Calculated properties

LAK on r2SCAN geometries gives an In atom (bonded to 6 O; 3.52 Å from the defect) at interstitial H (charge -1; as a hydroxyl; nearest metals In at 2.5 Å, Zn at 2.7 Å, In at 2.7 Å, In at 2.8 Å and Zn at 3.1 Å) in amorphous oxide with a metal composition of In:Ga:Zn = 3:1:1 (remark: such values missed their lab check, which had only other elements; a learned potential made the glass; it may ionize in a larger cell; metals trap two of the electrons, and in HSE06 such forms are almost never as stable as charge +1) a ¹¹⁵In quadrupolar coupling constant C_Q of 167 MHz.
HSE06 on r2SCAN geometries predicts that an In atom (with a share of the trapped electrons; neighbours O at 2.15, 2.18, 2.25 and 2.29 Å; nearest metal In at 2.82 Å; 4.57 Å from the defect) at interstitial H (charge -1; as a hydroxyl; nearest metals In at 2.5 Å, In at 2.5 Å, In at 2.6 Å, Zn at 2.9 Å and Ga at 3.1 Å) in InGaZnO$_4$ in the amorphous state (remark: such values missed their lab check, which had only other elements; a learned potential made the glass; metals trap two of the electrons, and in HSE06 such forms are almost never as stable as charge +1; includes a lasting rearrangement of the glass) has a ¹¹⁵In quadrupolar coupling constant C_Q of -185 MHz and an EFG tensor asymmetry of 0.38.
HSE06 on r2SCAN geometries gives an In atom (bonded to 6 O; 2.92 Å from the defect) at interstitial H (charge +1; as a hydroxyl; nearest metals In at 2.6 Å, In at 2.7 Å, In at 2.8 Å, In at 2.9 Å and In at 3.0 Å) in amorphous ternary oxide containing indium and gallium in a mole ratio of 3 to 1 (remark: such values missed their lab check, which had only other elements; a learned potential made the glass; includes a lasting rearrangement of the glass) a ¹¹⁵In quadrupolar coupling constant C_Q of -124 MHz.
LAK on r2SCAN geometries gives an In atom (bonded to 5 O and 1 H; to 6 O without the defect; 1.84 Å from the defect) at an O vacancy holding two H (charge 0; as two H on metals; the missing O was bonded to 4 In and 1 Zn; nearest metals Zn at 1.7 Å, In at 2.4 Å, In at 2.6 Å, In at 2.7 Å and In at 2.7 Å) in amorphous ternary oxide containing indium and zinc in a mole ratio of 5 to 1 (remark: such values missed their lab check, which had only other elements; a learned potential made the glass) a ¹¹⁵In quadrupolar coupling constant C_Q of -354 MHz.
r2SCAN with semicore states gives an In atom (bonded to 5 O at 2.11 to 2.23 Å) in amorphous In-Ga-Zn oxide (In:Ga:Zn = 10:1:1) (defect-free, quenched sample 1) (remark: such values missed their lab check, which had only other elements; a learned potential made the glass) a ¹¹⁵In quadrupolar coupling constant C_Q of 203 MHz.
r2SCAN with semicore states gives an In atom (bonded to 6 O at 2.12 to 2.35 Å) in amorphous oxide with a metal composition of In:Ga:Zn = 5:1:3 (undefected host, quenched structure no. 1) (remark: such values missed their lab check, which had only other elements; a learned potential made the glass) a ¹¹⁵In quadrupolar coupling constant C_Q of -166 MHz.
HSE06 on r2SCAN geometries gives an In atom (bonded to 6 O; 3.40 Å from the defect) at interstitial H (charge -1; as H on metal; nearest metals In at 1.8 Å, In at 2.0 Å, In at 3.1 Å, In at 3.4 Å and In at 3.4 Å) in In$_2$O$_3$ in the amorphous state (remark: such values missed their lab check, which had only other elements; a learned potential made the glass; usually not the lowest form at this charge; includes a lasting rearrangement of the glass) a ¹¹⁵In quadrupolar coupling constant C_Q of 79 MHz.
HSE06 on r2SCAN geometries predicts that an In atom (bonded to 6 O; 3.72 Å from the defect) at an O vacancy holding one H (charge +1; as H on metal; the missing O was bonded to 4 Zn; nearest metals Zn at 1.8 Å, Zn at 1.8 Å, Zn at 2.4 Å, Zn at 2.9 Å and Zn at 3.1 Å) in amorphous ternary oxide containing indium and zinc in a mole ratio of 1 to 5 (remark: such values missed their lab check, which had only other elements; a learned potential made the glass) has a ¹¹⁵In quadrupolar coupling constant C_Q of 199 MHz.
HSE06 on r2SCAN geometries gives an In atom (bonded to 6 O; 3.46 Å from the defect) at interstitial H (charge -1; as a hydroxyl; nearest metals Zn at 2.5 Å, Zn at 2.5 Å, Zn at 2.5 Å, Ga at 3.2 Å and Ga at 3.2 Å) in amorphous oxide with a metal composition of In:Ga:Zn = 1:2:1 (remark: such values missed their lab check, which had only other elements; a learned potential made the glass; metals trap two of the electrons, and in HSE06 such forms are almost never as stable as charge +1; includes a lasting rearrangement of the glass) a ¹¹⁵In quadrupolar coupling constant C_Q of -199 MHz.
r²SCAN gives an In atom (with a share of the trapped electrons; neighbours O at 2.16, 2.17 and 2.17 Å; nearest metal In at 2.93 Å; 3.91 Å from the defect) at interstitial H (charge -1; as a hydroxyl; nearest metals Zn at 2.5 Å, Zn at 2.5 Å, Zn at 2.6 Å, In at 2.6 Å and In at 2.6 Å) in amorphous ternary oxide containing indium and zinc in a mole ratio of 1 to 1 (remark: such values missed their lab check, which had only other elements; a learned potential made the glass; metals trap two of the electrons, and in HSE06 such forms are almost never as stable as charge +1) a ¹¹⁵In quadrupolar coupling constant C_Q of -343 MHz and an EFG tensor asymmetry of 0.21.
HSE06 on r2SCAN geometries predicts that an In atom (bonded to 6 O; 2.56 Å from the defect) at interstitial H (charge -1; as a hydroxyl; nearest metals In at 2.3 Å, Zn at 2.4 Å, In at 2.6 Å, In at 2.7 Å and In at 3.4 Å) in amorphous oxide with a metal composition of In:Ga:Zn = 4:1:1 (remark: such values missed their lab check, which had only other elements; a learned potential made the glass; it may ionize in a larger cell; metals trap two of the electrons, and in HSE06 such forms are almost never as stable as charge +1; includes a lasting rearrangement of the glass; the sign means little, as η is near 1) has a ¹¹⁵In quadrupolar coupling constant C_Q of 247 MHz.
r²SCAN gives an In atom (bonded to 6 O; 3.69 Å from the defect) at interstitial H (charge -1; as H on metal; nearest metals In at 1.7 Å, In at 3.1 Å, In at 3.3 Å, Ga at 3.6 Å and Zn at 3.7 Å) in amorphous oxide with a metal composition of In:Ga:Zn = 3:1:2 (remark: such values missed their lab check, which had only other elements; a learned potential made the glass; usually not the lowest form at this charge) a ¹¹⁵In quadrupolar coupling constant C_Q of 224 MHz and an EFG tensor asymmetry of 0.82.
HSE06 on r2SCAN geometries predicts that an In atom (bonded to 5 O; 3.14 Å from the defect) at an O vacancy holding one H (charge +1; as H on metal; the missing O was bonded to 2 In and 2 Zn; nearest metals Zn at 1.8 Å, In at 2.1 Å, In at 2.3 Å, Zn at 2.5 Å and In at 3.1 Å) in amorphous oxide with a metal composition of In:Ga:Zn = 1:1:2 (remark: such values missed their lab check, which had only other elements; a learned potential made the glass) has a ¹¹⁵In quadrupolar coupling constant C_Q of -199 MHz.
r²SCAN gives an In atom (with a share of the trapped electrons; neighbours O at 2.14, 2.17, 2.19 and 2.46 Å; nearest metal Zn at 2.54 Å; 1.52 Å from the defect) at an O vacancy (charge 0; the missing O was bonded to 1 In and 3 Zn; nearest metals In at 1.5 Å, Zn at 1.5 Å, Zn at 2.4 Å, Zn at 2.9 Å and In at 3.5 Å) in amorphous In-Ga-Zn oxide (In:Ga:Zn = 5:1:6) (remark: such values missed their lab check, which had only other elements; a learned potential made the glass; it may ionize in a larger cell) a ¹¹⁵In quadrupolar coupling constant C_Q of -170 MHz and an EFG tensor asymmetry of 0.55.
LAK on r2SCAN geometries gives an In atom (bonded to 5 O; 3.49 Å from the defect) at an O vacancy (charge 0; the missing O was bonded to 1 In and 2 Ga; nearest metals Ga at 1.5 Å, Ga at 1.6 Å, In at 2.3 Å, In at 3.5 Å and Ga at 3.6 Å) in amorphous ternary oxide containing indium and gallium in a mole ratio of 1 to 1 (remark: such values missed their lab check, which had only other elements; a learned potential made the glass; includes a lasting rearrangement of the glass) a ¹¹⁵In quadrupolar coupling constant C_Q of -334 MHz.
LAK on r2SCAN geometries gives an In atom (bonded to 6 O at 2.08 to 2.42 Å) in amorphous ternary oxide containing indium and gallium in a mole ratio of 2 to 1 (undefected host, quenched structure no. 1) (remark: such values missed their lab check, which had only other elements; a learned potential made the glass) a ¹¹⁵In quadrupolar coupling constant C_Q of 334 MHz.
LAK on r2SCAN geometries gives an In atom (bonded to 6 O at 2.10 to 2.36 Å) in amorphous In-Ga-Zn oxide (In:Ga:Zn = 4:2:3) (defect-free, quenched sample 4) (remark: such values missed their lab check, which had only other elements; a learned potential made the glass) a ¹¹⁵In quadrupolar coupling constant C_Q of 210 MHz.
r2SCAN with semicore states gives an In atom (bonded to 6 O at 2.14 to 2.28 Å) in amorphous In-Ga-Zn oxide (In:Ga:Zn = 2:1:1) (defect-free, quenched sample 3) (remark: such values missed their lab check, which had only other elements; a learned potential made the glass) a ¹¹⁵In quadrupolar coupling constant C_Q of 192 MHz.
HSE06 on r2SCAN geometries gives an In atom (bonded to 6 O; 3.79 Å from the defect) at interstitial H (charge -1; as a hydroxyl; nearest metals Zn at 2.5 Å, In at 2.6 Å, Ga at 2.6 Å, Zn at 2.6 Å and Zn at 2.7 Å) in amorphous oxide with a metal composition of In:Ga:Zn = 2:1:2 (remark: such values missed their lab check, which had only other elements; a learned potential made the glass; it may ionize in a larger cell; metals trap two of the electrons, and in HSE06 such forms are almost never as stable as charge +1) a ¹¹⁵In quadrupolar coupling constant C_Q of -282 MHz.
r²SCAN predicts that an In atom (bonded to 5 O; 3.69 Å from the defect) (the higher in coupling of 2 such) at an O vacancy holding one H (charge -1; as H on metal; the missing O was bonded to 1 In and 3 Zn; nearest metals Zn at 1.5 Å, Zn at 1.7 Å, Zn at 1.8 Å, Zn at 2.6 Å and Zn at 2.9 Å) in amorphous ternary oxide containing indium and zinc in a mole ratio of 1 to 3 (remark: such values missed their lab check, which had only other elements; a learned potential made the glass; metals trap two of the electrons, and in HSE06 such forms are almost never as stable as charge +1) has a ¹¹⁵In quadrupolar coupling constant C_Q of 276 MHz and an EFG tensor asymmetry of 0.47.
r²SCAN predicts that an In atom (with a share of the trapped electrons; neighbours O at 2.13, 2.23, 2.26 and 2.34 Å; nearest metal In at 2.85 Å; 2.78 Å from the defect) at interstitial H (charge -1; as a hydroxyl; nearest metals Zn at 2.6 Å, Ga at 2.6 Å, In at 2.8 Å, Ga at 2.9 Å and Zn at 3.3 Å) in amorphous oxide with a metal composition of In:Ga:Zn = 3:2:1 (remark: such values missed their lab check, which had only other elements; a learned potential made the glass; metals trap two of the electrons, and in HSE06 such forms are almost never as stable as charge +1; includes a lasting rearrangement of the glass) has a ¹¹⁵In quadrupolar coupling constant C_Q of -266 MHz and an EFG tensor asymmetry of 0.08.